r2SCAN+rVV10 gives a Te-on-Se substitution in gamma-indium(II) selenide (on the 3a site with 3 In neighbours at a mean 2.65 Å) a Bader charge of the Te atom in charge state 0 of -0.51 e.